Calculated properties

Within r2SCAN+rVV10, Ni4Mg4GeSb3 (space group P-43m) is found to have an elastic shear modulus of 49 GPa and a modulus of elasticity in tension of 125 GPa. Within r²SCAN, TiGe7O16 (space group P2) is found to have an elastic shear modulus of 137 GPa and a modulus of elasticity in tension of 350 GPa. PdCuO2 (space group I4122) was studied in r2SCAN+U, where its elastic shear modulus equals 41 GPa and its modulus of elasticity in tension equals 114 GPa. Ba3AgBi4O12 (space group I4/mmm) was studied in r²SCAN, where its elastic shear modulus equals 59 GPa and its modulus of elasticity in tension equals 152 GPa. Tc2Y (space group Fd-3m) was studied in r²SCAN, where its elastic shear modulus equals 10 GPa and its modulus of elasticity in tension equals 30 GPa. Within r²SCAN, Sn16RbSi3Sb3 (space group R3m) is found to have an elastic shear modulus of 21 GPa and a modulus of elasticity in tension of 51 GPa. Within r2SCAN+U, V4Hf3O16 (space group I-42d) is found to have an elastic shear modulus of 48 GPa and a modulus of elasticity in tension of 128 GPa. Pd2RbTe3 (space group R-3m) was studied in r2SCAN+rVV10, where its elastic shear modulus equals 13 GPa and its modulus of elasticity in tension equals 33 GPa.